First-principles data

| Compound | Space group | Theory | Result |
|---|---|---|---|
| monoclinic Mg3Se2S | Cc, monoclinic | r2SCAN + SOC | SOC-induced valence-band spin splitting 0.00 meV; spin-splitting energy ΔE (CB) 0.00 meV |
| monoclinic Rb2NaLaBr6 | P21/c, monoclinic | r2SCAN + SOC | SOC-induced valence-band spin splitting 0.00 meV; valence-band linear Rashba/Dresselhaus spin-splitting coefficient 0.00 eV Å; spin-splitting energy ΔE (CB) 0.00 meV; linear spin-splitting coefficient of the conduction band 0.00 eV Å |
| monoclinic IrBiAs | P21/c, monoclinic | r2SCAN + SOC | SOC-induced valence-band spin splitting 0.00 meV; valence-band linear Rashba/Dresselhaus spin-splitting coefficient 0.00 eV Å; spin-splitting energy ΔE (CB) 0.00 meV; linear spin-splitting coefficient of the conduction band 0.00 eV Å |
| orthorhombic RbTi3NbO9 | Pmn21, orthorhombic | r2SCAN + SOC | SOC-induced valence-band spin splitting 0.00 meV; spin-splitting energy ΔE (CB) 0.00 meV |
| triclinic C19H14IN | P-1, triclinic | r2SCAN + SOC | SOC-induced valence-band spin splitting 0.00 meV; valence-band linear Rashba/Dresselhaus spin-splitting coefficient 0.00 eV Å; spin-splitting energy ΔE (CB) 0.00 meV; linear spin-splitting coefficient of the conduction band 0.00 eV Å |
| melilite-type La2Be2GeO7 | - | r2SCAN + SOC | SOC-induced valence-band spin splitting 0.00 meV; spin-splitting energy ΔE (CB) 0.00 meV |
| orthorhombic Rb2Li2ZrTe4 | C222, orthorhombic | r2SCAN + SOC | SOC-induced valence-band spin splitting 0.00 meV; valence-band linear Rashba/Dresselhaus spin-splitting coefficient 0.12 eV Å; spin-splitting energy ΔE (CB) 0.00 meV; linear spin-splitting coefficient of the conduction band 0.08 eV Å |
| Sr3MoO6 | P21/c | r2SCAN + SOC | SOC-induced valence-band spin splitting 0.00 meV; valence-band linear Rashba/Dresselhaus spin-splitting coefficient 0.00 eV Å; spin-splitting energy ΔE (CB) 0.00 meV; linear spin-splitting coefficient of the conduction band 0.00 eV Å |